DFT-r2SCAN run on amorphous oxide with a metal composition of In:Ga:Zn = 3:1:2, O atom (bonded to 2 In and 1 Ga; 2.43 Å from the defect) at an O vacancy holding one H (charge -1; as H on metal; the missing O was bonded to 2 In, 1 Ga and 1 Zn; nearest metals Zn at 1.9 Å, Ga at 2.0 Å, In at 2.1 Å, In at 2.4 Å and Ga at 3.4 Å) (remark: such values missed their lab check; a learned potential made the glass; it may ionize in a larger cell; metals trap two of the electrons, and in HSE06 such forms are almost never as stable as charge +1) finished: oxygen-17 quadrupolar coupling C_Q = 5.19 MHz, quadrupolar asymmetry parameter ηQ = 0.27
HSE06 on r2SCAN geometries run on amorphous InGaZnO4, O atom (bonded to 1 In, 1 Ga and 1 Zn; 2.81 Å from the defect) at interstitial H (charge -1; as a hydroxyl; nearest metals Zn at 2.5 Å, Zn at 2.5 Å, Ga at 2.7 Å, In at 2.9 Å and Ga at 3.0 Å) (remark: such values missed their lab check; a learned potential made the glass; it may ionize in a larger cell; metals trap two of the electrons, and in HSE06 such forms are almost never as stable as charge +1) finished: oxygen-17 quadrupolar coupling C_Q = 4.89 MHz